Relaxed structures from a DFT study of a regular Si-Si bond near the interface of SiO2 on Si0.75Ge0.25(001) strained to Si

They can include metastable forms and reference structures, such as a clean host or a free molecule. Learned potentials proposed many of the starting structures, and made any amorphous part.

A reaction's end (Ge20H8O69Si113), relaxed in r2SCAN:
210
Lattice="10.8886 0 0 0 10.8886 0 0.5327 0.1803 30.2467" pbc="T T T"
O 2.82 8.2 0.149
O 8.332 2.713 0.244
Si 4.408 4.118 0.633
Si 1.662 7.105 0.591
Si 3.941 9.322 0.625
Si 1.287 1.284 0.706
Si 9.148 9.107 0.741
Si 7.255 1.57 0.757
Si 9.448 3.783 0.831
Si 7.457 7.382 0.752
Si 2.817 5.419 1.841
Si 5.586 8.207 1.936
Si 2.832 0.044 1.965
Si 5.688 2.774 2.049
Si 8.327 5.529 1.96
Si 0.101 8.207 1.961
Si 8.296 10.854 2.089
Si 0.053 2.613 2.172
Si 4.22 1.408 3.319
Si 1.506 4.075 3.313
Si 4.21 6.779 3.252
Si 1.476 9.558 3.337
Si 7.006 4.156 3.391
Si 9.705 6.81 3.369
Si 6.857 9.555 3.401
Si 9.619 1.282 3.512
Si 2.876 8.177 4.646
Si 2.881 2.764 4.704
Ge 5.54 5.451 4.736
Si 8.302 8.191 4.703
Si 8.318 2.761 4.772
Ge 0.145 5.415 4.754
Ge 0.13 10.825 4.834
Ge 5.513 10.915 4.782
Ge 1.525 1.399 6.144
Si 4.197 4.082 6.149
Ge 1.542 6.839 6.121
Ge 6.95 6.844 6.139
Si 4.159 9.504 6.133
Ge 6.936 1.415 6.167
Si 9.668 4.063 6.173
Si 9.615 9.481 6.183
Si 5.553 2.76 7.542
Si 8.308 5.433 7.515
Si 2.876 5.452 7.531
Si 5.548 8.198 7.521
Si 11.009 8.157 7.523
Si 2.849 10.877 7.525
Si 8.297 10.892 7.536
Si 0.132 2.73 7.552
Si 4.191 1.383 8.865
Si 9.641 1.374 8.909
Si 1.523 4.074 8.885
Si 6.952 4.086 8.893
Si 4.21 6.833 8.904
Si 9.658 6.794 8.874
Si 1.482 9.518 8.881
Si 6.921 9.542 8.885
Si 8.301 8.17 10.207
Si 2.89 2.744 10.264
Si 8.301 2.749 10.287
Ge 5.575 5.439 10.286
Ge 11.014 5.408 10.261
Si 2.854 8.203 10.269
Ge 5.53 10.913 10.266
Ge 10.997 10.864 10.287
Si 9.599 9.475 11.639
Ge 1.536 1.377 11.667
Ge 6.893 1.419 11.703
Si 4.223 4.069 11.695
Si 9.665 4.068 11.69
Ge 1.518 6.795 11.671
Ge 6.979 6.842 11.681
Si 4.17 9.568 11.678
Si 11.042 2.72 13.039
Si 10.941 8.11 13.005
Si 5.557 8.233 12.994
Si 8.227 10.822 12.982
Si 2.913 5.434 13.069
Si 8.354 5.452 13.069
Si 2.858 10.909 13.121
Si 5.54 2.785 13.169
Si 9.62 1.281 14.242
Si 1.425 9.437 14.311
Si 1.544 4.065 14.406
Si 4.272 6.884 14.377
Si 6.885 9.52 14.424
Si 7.012 4.158 14.472
Si 9.651 6.811 14.498
Si 4.165 1.414 14.559
Si 10.902 10.751 15.589
Si 8.395 2.648 15.685
Si 2.807 8.164 15.696
Ge 11.088 5.419 15.82
Ge 5.772 5.732 15.845
Si 8.271 8.22 15.809
Ge 5.586 10.903 15.897
Si 3 2.993 15.955
O 1.068 0.898 16.302
H 5.986 3.023 16.283
H 5.387 2.594 16.43
Si 10.073 3.623 16.982
Si 4.196 4.617 17.119
Si 1.81 6.592 17.125
Si 3.96 9.613 17.093
Si 9.419 9.759 17.102
Si 7.308 1.165 17.162
Si 0.797 2.009 17.452
O 2.301 2.637 17.458
Ge 6.935 7.181 17.505
O 3.027 5.638 17.669
O 8.381 10.914 17.665
H 3.033 10.55 17.788
H 9.622 3.99 18.336
O 4.995 4.023 18.418
O 1.098 7.235 18.439
O 9.986 8.975 18.429
O 6.814 2.023 18.469
Si 5.336 8.569 18.617
O 11.192 1.204 18.767
Si 6.314 3.417 19.134
O 7.542 4.484 19.167
O 9.59 6.423 19.196
Si 10.627 7.682 19.179
Si 8.008 6.037 19.39
O 5.928 9.864 19.462
O 4.754 7.538 19.764
Si 10.918 1.243 20.356
O 5.857 3.104 20.636
O 9.329 1.188 20.724
O 11.037 8.145 20.673
O 0.673 2.615 20.884
O 4.641 0.795 21.035
O 7.749 6.346 20.979
Si 5.637 10.416 20.964
O 0.701 10.786 20.979
O 3.26 2.984 21.246
Si 4.56 7.674 21.372
Si 4.713 2.35 21.485
O 1.586 4.978 21.627
Si 10.933 9.449 21.624
O 7.037 10.902 21.58
O 3.033 7.28 21.725
Si 8.592 0.267 21.848
Si 1.779 3.359 21.788
O 4.936 9.2 21.787
O 9.353 9.726 21.88
O 5.513 6.669 22.195
Si 7.013 6.119 22.412
Si 2.324 6.082 22.551
O 6.994 4.559 22.87
O 5.202 2.539 23.02
O 0.79 9.173 23.022
O 8.735 0.989 23.279
O 1.509 2.833 23.29
O 3.469 5.255 23.344
O 7.689 6.979 23.608
O 1.333 6.695 23.663
Si 6.207 3.515 23.841
H 1.966 3.239 24.035
Si 0.659 8.065 24.188
O 10.009 7.753 24.478
Si 8.089 1.221 24.733
O 7.207 2.578 24.694
O 5.345 4.391 24.898
Si 3.918 5.134 24.881
Si 8.575 7.228 24.938
O 7.187 10.81 25.142
O 2.751 4.213 25.54
O 1.348 8.606 25.527
O 4.031 6.591 25.557
O 8.72 5.822 25.746
O 9.32 1.442 25.758
O 7.955 8.376 25.91
O 5.436 8.841 25.944
Si 6.881 9.567 26.148
H 2.812 10.602 26.062
O 0.755 2.703 26.385
Si 4.538 7.677 26.649
Si 2.137 9.446 26.66
Si 2.032 3.581 26.842
Si 10.155 2.248 26.874
O 9.354 3.622 27.217
Si 8.966 5.201 27.222
O 3.249 8.422 27.29
O 3.112 2.631 27.576
O 6.925 10.198 27.647
O 5.283 4.168 27.65
O 1.627 4.803 27.808
O 5.398 6.849 27.756
O 1.091 9.978 27.778
O 10.178 6.045 27.922
O 5.369 1.462 27.966
O 10.352 1.21 28.11
O 7.599 5.374 28.059
Si 4.565 2.834 28.249
Si 6.016 5.461 28.327
Si 6.154 0.249 28.715
Si 0.578 5.55 28.781
Si 11.022 10.784 28.801
O 9.913 9.761 29.409
O 1.379 6.755 29.503
O 5.104 10.211 29.532
H 7.707 7.332 29.564
O 7.222 0.952 29.695
O 4.42 3.128 29.837
O 10.919 4.472 29.845
O 5.761 5.38 29.934
H 2.342 2.411 29.965
O 0.961 0.35 30.108

A reaction's end (Ge20H8O69Si113), relaxed in r2SCAN:
210
Lattice="10.8886 0 0 0 10.8886 0 0.5327 0.1803 30.2467" pbc="T T T"
O 2.81 8.193 0.143
O 8.325 2.704 0.239
Si 4.396 4.118 0.637
Si 1.652 7.1 0.59
Si 3.932 9.315 0.618
Si 1.276 1.278 0.71
Si 7.446 7.374 0.748
Si 9.134 9.101 0.735
Si 7.245 1.564 0.756
Si 9.439 3.775 0.826
Si 2.803 5.413 1.843
Si 5.574 8.197 1.932
Si 2.821 0.032 1.961
Si 5.676 2.765 2.045
Si 8.314 5.518 1.955
Si 0.087 8.199 1.957
Si 8.282 10.844 2.087
Si 0.041 2.606 2.173
Si 4.208 1.396 3.315
Si 1.492 4.066 3.313
Si 4.197 6.77 3.253
Si 1.462 9.546 3.334
Si 6.993 4.143 3.388
Si 9.692 6.798 3.365
Si 6.843 9.543 3.399
Si 9.606 1.27 3.51
Si 2.858 8.161 4.646
Si 2.865 2.748 4.699
Ge 5.524 5.435 4.735
Si 8.285 8.175 4.7
Si 8.301 2.745 4.771
Ge 0.126 5.401 4.752
Ge 0.114 10.809 4.833
Ge 5.497 10.9 4.779
Ge 1.51 1.384 6.142
Si 4.176 4.065 6.145
Ge 1.522 6.822 6.122
Ge 6.936 6.825 6.136
Si 4.143 9.488 6.13
Ge 6.92 1.396 6.165
Si 9.649 4.047 6.172
Si 9.598 9.463 6.181
Si 5.535 2.744 7.534
Si 11.002 2.71 7.547
Si 2.848 5.426 7.531
Si 8.291 5.416 7.517
Si 10.986 8.135 7.524
Si 5.528 8.174 7.514
Si 2.832 10.858 7.523
Si 8.275 10.866 7.537
Si 4.177 1.364 8.858
Si 9.622 1.353 8.902
Si 1.488 4.056 8.893
Si 6.927 4.07 8.888
Si 4.189 6.805 8.894
Si 9.638 6.774 8.885
Si 1.461 9.495 8.876
Si 6.903 9.505 8.884
Si 8.268 8.13 10.226
Si 2.87 2.723 10.252
Si 8.285 2.734 10.269
Ge 5.56 5.431 10.287
Ge 10.974 5.379 10.289
Si 2.829 8.167 10.257
Ge 10.97 10.834 10.281
Ge 5.513 10.883 10.251
Ge 1.518 1.349 11.647
Si 9.577 9.445 11.641
Ge 6.886 1.391 11.669
Si 4.209 4.044 11.679
Si 9.575 4.072 11.716
Ge 1.495 6.777 11.683
Ge 6.974 6.783 11.724
Si 4.151 9.527 11.652
Si 10.995 2.7 12.978
Si 10.893 8.068 13.023
Si 5.551 8.221 12.984
Si 8.215 10.81 12.976
Si 5.524 2.735 13.116
Si 2.916 5.418 13.07
Si 2.814 10.835 13.088
Si 8.176 5.3 13.197
Si 9.631 1.26 14.225
Si 1.465 4.062 14.34
Si 1.38 9.403 14.327
Si 4.25 6.907 14.387
Si 6.875 9.516 14.423
Si 4.194 1.308 14.455
Si 9.57 6.742 14.47
Si 6.758 3.916 14.792
Si 10.925 10.787 15.596
Si 8.463 2.595 15.711
Si 2.844 2.755 15.735
Si 2.791 8.164 15.706
Ge 11.047 5.409 15.809
Si 8.315 8.252 15.791
H 5.875 3.151 15.857
Ge 5.827 5.903 15.886
Ge 5.593 10.918 15.901
H 3.94 3.859 16.009
O 1.101 0.99 16.253
Si 10.095 3.619 17.026
Si 7.328 1.167 17.148
Si 1.763 6.583 17.103
Si 3.951 9.626 17.084
Si 9.444 9.79 17.111
Si 4.304 4.844 17.24
O 2.401 2.673 17.348
Si 0.87 2.062 17.468
Ge 6.981 7.315 17.55
O 2.916 5.537 17.675
O 8.353 10.881 17.694
H 3.015 10.558 17.776
O 6.813 2.037 18.44
O 4.965 3.965 18.403
H 9.622 3.979 18.375
O 1.095 7.229 18.436
O 10.005 8.989 18.433
Si 5.338 8.638 18.631
O 0.446 1.216 18.779
Si 6.328 3.416 19.115
O 7.508 4.533 19.119
O 9.596 6.434 19.199
Si 10.633 7.692 19.182
Si 8.007 6.073 19.386
O 5.889 9.945 19.471
O 4.77 7.583 19.772
Si 10.975 1.256 20.359
O 5.883 3.117 20.624
O 9.376 1.206 20.693
O 11.051 8.156 20.674
O 0.702 2.636 20.898
O 7.763 6.348 20.98
Si 5.639 10.464 20.985
O 0.732 10.794 20.992
O 4.632 0.83 21.083
O 3.287 3.046 21.22
Si 4.584 7.708 21.385
Si 4.728 2.394 21.489
O 1.601 5.011 21.638
Si 10.942 9.461 21.626
O 7.057 10.959 21.555
O 3.058 7.31 21.738
Si 8.616 0.301 21.823
Si 1.809 3.393 21.792
O 4.97 9.23 21.808
O 9.361 9.752 21.858
O 5.535 6.694 22.197
Si 7.034 6.141 22.418
Si 2.348 6.111 22.563
O 7.014 4.583 22.883
O 5.206 2.592 23.022
O 0.78 9.184 23.031
O 8.752 1.021 23.257
O 1.568 2.848 23.289
O 3.491 5.276 23.35
O 7.719 7.006 23.603
O 1.359 6.719 23.677
Si 6.222 3.544 23.853
H 2.002 3.266 24.041
Si 0.674 8.082 24.205
O 10.033 7.75 24.516
Si 8.101 1.229 24.716
O 7.215 2.585 24.69
O 5.365 4.42 24.913
Si 3.928 5.148 24.892
Si 8.587 7.238 24.95
O 7.2 10.813 25.116
O 2.762 4.216 25.538
O 1.377 8.639 25.527
O 4.024 6.604 25.57
O 9.329 1.441 25.743
O 8.704 5.826 25.75
O 7.964 8.39 25.912
O 5.444 8.845 25.933
Si 6.886 9.581 26.136
H 2.827 10.634 26.097
O 0.754 2.708 26.372
Si 4.547 7.69 26.655
Si 2.153 9.468 26.678
Si 2.029 3.586 26.836
Si 10.157 2.248 26.865
O 9.351 3.619 27.206
Si 8.957 5.196 27.223
O 3.265 8.442 27.301
O 3.1 2.634 27.576
O 6.919 10.218 27.629
O 5.265 4.175 27.653
O 1.616 4.809 27.796
O 5.409 6.856 27.756
O 1.093 9.979 27.79
O 10.167 6.042 27.923
O 5.355 1.466 27.968
O 10.352 1.208 28.099
O 7.591 5.357 28.064
Si 4.552 2.838 28.252
Si 6.009 5.461 28.332
Si 6.143 0.252 28.711
Si 0.569 5.546 28.779
Si 11.012 10.784 28.803
O 9.899 9.759 29.402
O 1.37 6.749 29.501
O 5.099 10.202 29.523
H 7.695 7.325 29.559
O 7.213 0.949 29.691
O 4.404 3.131 29.839
O 10.912 4.461 29.837
O 5.748 5.381 29.936
H 2.332 2.399 29.963
O 0.938 0.35 30.117

A reaction's end (Ge20H8O69Si113), relaxed in r2SCAN:
210
Lattice="10.8886 0 0 0 10.8886 0 0.5327 0.1803 30.2467" pbc="T T T"
O 2.821 8.2 0.148
O 8.335 2.712 0.241
Si 4.407 4.117 0.632
Si 1.663 7.105 0.589
Si 3.941 9.322 0.626
Si 1.288 1.28 0.706
Si 9.148 9.105 0.74
Si 7.256 1.569 0.754
Si 9.45 3.782 0.83
Si 7.458 7.38 0.753
Si 2.817 5.418 1.839
Si 5.587 8.205 1.936
Si 2.833 0.042 1.966
Si 5.69 2.772 2.045
Si 8.328 5.527 1.96
Si 0.101 8.205 1.959
Si 8.296 10.852 2.086
Si 0.054 2.611 2.171
Si 4.224 1.407 3.317
Si 1.507 4.075 3.311
Si 4.209 6.777 3.251
Si 1.476 9.556 3.336
Si 7.006 4.152 3.389
Si 9.707 6.808 3.368
Si 6.858 9.554 3.4
Si 9.619 1.279 3.51
Si 2.876 8.174 4.645
Si 2.885 2.765 4.699
Ge 5.538 5.447 4.732
Si 8.303 8.19 4.701
Si 8.317 2.757 4.771
Ge 0.146 5.414 4.753
Ge 0.13 10.823 4.832
Ge 5.515 10.913 4.782
Ge 1.529 1.4 6.135
Si 4.198 4.081 6.149
Ge 1.542 6.838 6.123
Ge 6.949 6.84 6.131
Si 4.16 9.502 6.131
Ge 6.938 1.412 6.169
Si 9.668 4.061 6.17
Si 9.616 9.479 6.182
Si 0.137 2.727 7.544
Si 5.555 2.759 7.543
Si 2.875 5.45 7.533
Si 8.305 5.431 7.509
Si 5.55 8.191 7.515
Si 11.009 8.157 7.525
Si 2.85 10.878 7.519
Si 8.3 10.888 7.539
Si 4.19 1.382 8.862
Si 9.654 1.371 8.903
Si 1.519 4.071 8.885
Si 6.956 4.086 8.893
Si 4.211 6.833 8.903
Si 9.651 6.792 8.869
Si 1.484 9.524 8.877
Si 6.921 9.53 8.881
Si 8.298 8.162 10.213
Si 2.888 2.741 10.261
Si 8.319 2.748 10.276
Ge 5.575 5.436 10.286
Ge 11.001 5.404 10.256
Si 2.857 8.212 10.262
Ge 5.529 10.903 10.253
Ge 11.003 10.864 10.294
Ge 1.498 6.814 11.644
Si 9.602 9.47 11.639
Ge 1.541 1.378 11.68
Ge 6.923 1.395 11.667
Si 4.221 4.064 11.689
Si 9.664 4.066 11.703
Ge 6.978 6.832 11.693
Si 4.17 9.572 11.681
Si 2.882 5.461 13.041
Si 10.937 8.107 13.006
Si 5.561 8.241 12.996
Si 8.234 10.817 12.978
Si 5.573 2.739 13.126
Si 11.047 2.723 13.055
Si 8.343 5.438 13.094
Si 2.862 10.907 13.139
Si 9.61 1.286 14.245
Si 1.418 9.434 14.316
Si 1.547 4.071 14.426
Si 4.263 6.904 14.373
Si 6.887 9.528 14.428
Si 6.997 4.131 14.499
H 3.924 4.312 14.461
Si 9.649 6.806 14.506
Si 4.197 1.414 14.563
H 4.583 3.937 14.585
Si 10.892 10.751 15.588
Si 8.384 2.649 15.697
Si 2.803 8.169 15.707
Ge 11.084 5.42 15.836
Si 8.272 8.223 15.812
Ge 5.767 5.745 15.873
Ge 5.583 10.909 15.904
Si 3.029 2.974 16.011
O 1.065 0.894 16.297
Si 10.074 3.617 16.991
Si 7.292 1.172 17.145
Si 1.81 6.593 17.137
Si 3.959 9.617 17.103
Si 9.41 9.767 17.106
Si 4.2 4.617 17.154
Si 0.791 1.992 17.458
O 2.301 2.6 17.491
Ge 6.943 7.186 17.514
O 3.019 5.634 17.694
O 8.361 10.919 17.657
H 3.036 10.55 17.806
H 9.632 3.979 18.349
O 6.781 2.039 18.432
O 5.012 4.037 18.44
O 1.098 7.254 18.442
O 9.974 8.985 18.437
Si 5.343 8.574 18.623
O 11.169 1.181 18.763
Si 6.328 3.421 19.14
O 7.561 4.482 19.178
O 9.597 6.428 19.202
Si 10.625 7.694 19.182
Si 8.016 6.039 19.397
O 5.931 9.869 19.47
O 4.759 7.541 19.768
Si 10.917 1.242 20.355
O 5.883 3.086 20.641
O 9.33 1.198 20.734
O 11.036 8.153 20.678
O 0.689 2.616 20.859
O 4.639 0.793 21.045
O 7.753 6.348 20.984
Si 5.638 10.417 20.972
O 0.702 10.792 20.988
O 3.276 2.996 21.233
Si 4.563 7.674 21.376
Si 4.722 2.351 21.486
O 1.591 4.98 21.617
Si 10.933 9.455 21.632
O 7.038 10.908 21.587
O 3.035 7.281 21.726
Si 1.79 3.36 21.771
O 4.941 9.199 21.794
Si 8.592 0.274 21.857
O 9.354 9.734 21.888
O 5.515 6.667 22.197
Si 7.016 6.12 22.416
Si 2.325 6.083 22.547
O 6.997 4.56 22.875
O 5.202 2.544 23.023
O 0.79 9.175 23.028
O 8.735 0.996 23.287
O 1.518 2.827 23.27
O 3.467 5.256 23.343
O 7.691 6.981 23.611
O 1.329 6.694 23.656
Si 6.206 3.518 23.846
H 1.97 3.23 24.019
Si 0.66 8.062 24.19
O 10.011 7.752 24.484
Si 8.085 1.223 24.74
O 7.202 2.579 24.702
O 5.345 4.396 24.9
Si 3.914 5.135 24.881
Si 8.576 7.229 24.942
O 7.183 10.81 25.143
O 2.749 4.209 25.537
O 1.354 8.598 25.528
O 4.024 6.591 25.559
O 8.719 5.822 25.749
O 9.314 1.44 25.767
O 7.956 8.377 25.912
O 5.436 8.838 25.941
Si 6.879 9.566 26.148
H 2.81 10.601 26.06
O 0.754 2.701 26.383
Si 4.537 7.676 26.649
Si 2.138 9.445 26.661
Si 2.03 3.579 26.839
Si 10.154 2.247 26.879
O 9.356 3.623 27.222
Si 8.966 5.201 27.225
O 3.252 8.425 27.293
O 3.109 2.631 27.575
O 5.281 4.168 27.65
O 6.921 10.196 27.646
O 1.624 4.803 27.803
O 5.398 6.848 27.755
O 1.089 9.976 27.776
O 10.176 6.046 27.925
O 5.367 1.461 27.965
O 10.355 1.211 28.115
O 7.598 5.372 28.061
Si 4.562 2.834 28.248
Si 6.015 5.46 28.327
Si 6.152 0.25 28.715
Si 0.579 5.55 28.779
Si 11.023 10.781 28.802
O 9.913 9.759 29.407
O 1.382 6.754 29.5
O 5.104 10.213 29.534
H 7.707 7.329 29.564
O 7.224 0.954 29.691
O 4.417 3.128 29.837
O 10.923 4.472 29.845
O 5.758 5.38 29.933
H 2.341 2.406 29.962
O 0.964 0.343 30.11

A reaction's end (Ge20H8O69Si113), relaxed in r2SCAN:
210
Lattice="10.8886 0 0 0 10.8886 0 0.5327 0.1803 30.2467" pbc="T T T"
O 2.8 8.198 0.128
O 8.311 2.712 0.224
Si 4.394 4.119 0.626
Si 1.645 7.102 0.575
Si 3.921 9.32 0.602
Si 1.266 1.278 0.696
Si 7.233 1.574 0.746
Si 7.436 7.376 0.726
Si 9.125 9.106 0.712
Si 9.432 3.775 0.812
Si 2.793 5.413 1.824
Si 2.809 0.033 1.949
Si 8.303 5.521 1.935
Si 0.074 8.201 1.937
Si 5.562 8.196 1.91
Si 5.665 2.768 2.039
Si 8.268 10.845 2.067
Si 10.912 2.599 2.159
Si 4.184 6.769 3.233
Si 4.194 1.396 3.301
Si 1.477 4.065 3.288
Si 9.678 6.801 3.345
Si 1.447 9.546 3.318
Si 6.982 4.149 3.375
Si 6.828 9.543 3.376
Si 9.587 1.267 3.496
Si 2.843 8.158 4.626
Si 2.844 2.748 4.676
Ge 0.111 5.398 4.729
Ge 5.505 5.434 4.719
Si 8.268 8.175 4.677
Si 8.283 2.742 4.754
Ge 0.095 10.806 4.815
Ge 5.48 10.896 4.761
Ge 1.49 1.384 6.118
Ge 6.898 1.395 6.147
Si 9.632 4.045 6.149
Si 4.152 4.06 6.123
Ge 1.507 6.816 6.1
Ge 6.915 6.829 6.114
Si 4.125 9.484 6.111
Si 9.576 9.461 6.16
Si 5.497 2.731 7.513
Si 10.979 2.706 7.525
Si 2.832 5.422 7.513
Si 8.265 5.41 7.487
Si 10.966 8.13 7.496
Si 5.51 8.175 7.499
Si 2.806 10.854 7.496
Si 8.253 10.864 7.517
Si 4.148 1.344 8.846
Si 6.888 4.067 8.849
Si 9.613 6.768 8.848
Si 1.436 9.494 8.846
Si 9.597 1.35 8.88
Si 1.47 4.044 8.867
Si 4.17 6.806 8.877
Si 6.879 9.51 8.872
Si 2.839 2.702 10.234
Si 8.222 2.719 10.226
Ge 10.955 5.379 10.243
Si 8.257 8.132 10.194
Si 2.806 8.176 10.227
Ge 5.535 5.421 10.268
Ge 10.945 10.826 10.257
Ge 5.476 10.865 10.257
Ge 1.489 1.324 11.638
Si 4.169 4.039 11.648
Si 9.544 4.05 11.629
Ge 1.47 6.784 11.629
Si 9.554 9.44 11.623
Ge 6.85 1.382 11.669
Ge 6.939 6.816 11.688
Si 4.12 9.501 11.668
Si 10.901 2.663 12.909
Si 2.855 5.409 13.008
Si 10.897 8.076 12.991
Si 5.509 8.181 13.021
Si 8.161 10.77 12.962
Si 5.486 2.75 13.11
Si 8.285 5.417 13.1
Si 2.799 10.83 13.102
Si 9.566 1.228 14.194
Si 1.35 4.058 14.195
Si 1.387 9.358 14.337
Si 4.249 6.782 14.393
Si 4.137 1.355 14.473
Si 6.908 4.099 14.479
Si 9.613 6.8 14.51
Si 6.822 9.507 14.451
Si 8.333 2.614 15.602
Si 2.804 2.936 15.592
H 3.723 4.114 15.615
Si 10.862 10.726 15.569
Si 2.816 8.076 15.707
Ge 11.089 5.392 15.793
Si 8.233 8.217 15.838
Ge 5.725 5.633 15.935
Ge 5.531 10.945 15.921
O 1.047 0.862 16.271
Si 9.996 3.606 16.884
Si 7.267 1.241 17.142
O 2.201 2.799 17.148
Si 3.956 9.561 17.084
Si 9.369 9.796 17.107
Si 1.885 6.466 17.151
Si 0.764 2.049 17.343
H 4.326 3.114 17.436
Si 4.421 4.578 17.554
Ge 6.973 7.104 17.557
O 8.329 10.969 17.671
O 3.046 5.468 17.769
H 2.994 10.432 17.819
H 9.543 3.99 18.227
O 6.785 2.258 18.34
O 1.153 7.225 18.395
O 10.03 9.018 18.401
Si 5.362 8.552 18.614
O 0.422 1.304 18.739
O 5.379 4.605 18.892
Si 10.718 7.745 19.154
Si 6.538 3.541 19.313
O 9.693 6.489 19.254
O 5.912 9.884 19.435
O 7.88 4.441 19.467
Si 8.141 6.058 19.492
O 4.728 7.572 19.771
Si 11.019 1.319 20.327
O 11.178 8.242 20.621
O 9.427 1.262 20.697
O 6.064 2.937 20.715
O 0.785 2.681 20.857
O 7.828 6.472 21.047
Si 5.694 10.417 20.957
O 0.799 10.866 20.964
O 4.668 0.767 21.116
O 3.399 3.045 21.155
Si 4.602 7.69 21.384
Si 4.799 2.334 21.51
O 7.123 10.933 21.475
O 1.691 5.019 21.591
Si 11.029 9.523 21.595
Si 1.919 3.405 21.739
Si 8.665 0.32 21.793
O 3.073 7.353 21.78
O 5.068 9.187 21.812
O 9.443 9.79 21.821
O 5.528 6.633 22.169
Si 7.043 6.161 22.438
Si 2.364 6.127 22.559
O 7.043 4.591 22.875
O 0.836 9.218 23.013
O 5.202 2.59 23.06
O 8.744 1.02 23.241
O 1.694 2.841 23.233
O 3.491 5.296 23.369
O 1.316 6.714 23.631
O 7.649 7.031 23.66
Si 6.24 3.559 23.851
H 2.138 3.243 23.987
Si 0.666 8.094 24.162
O 10.007 7.803 24.436
Si 8.105 1.235 24.702
O 7.235 2.602 24.689
O 5.395 4.451 24.908
Si 3.947 5.159 24.901
Si 8.591 7.273 24.951
O 7.199 10.825 25.112
O 2.795 4.207 25.542
O 1.356 8.602 25.516
O 4.025 6.613 25.582
O 9.337 1.44 25.728
O 8.753 5.86 25.742
O 7.993 8.417 25.939
O 5.461 8.847 25.933
H 2.785 10.629 26.032
Si 6.896 9.594 26.137
O 0.755 2.713 26.345
Si 2.132 9.466 26.641
Si 4.547 7.707 26.656
Si 10.159 2.257 26.845
Si 2.025 3.588 26.821
O 9.355 3.631 27.186
Si 8.957 5.208 27.21
O 3.263 8.472 27.282
O 3.076 2.634 27.588
O 5.233 4.191 27.644
O 6.917 10.235 27.629
O 1.595 4.817 27.768
O 5.394 6.874 27.771
O 1.076 9.985 27.754
O 10.146 6.05 27.948
O 5.344 1.478 27.95
O 7.571 5.358 28.02
O 10.352 1.225 28.088
Si 4.535 2.845 28.244
Si 5.996 5.468 28.319
Si 6.129 0.266 28.7
Si 0.563 5.545 28.772
Si 11.008 10.791 28.778
O 9.893 9.772 29.382
O 1.37 6.747 29.486
H 7.684 7.325 29.537
O 5.083 10.215 29.51
O 7.192 0.967 29.684
O 4.404 3.129 29.834
O 10.924 4.455 29.835
O 5.757 5.375 29.927
H 2.33 2.413 29.968
O 0.948 0.348 30.088
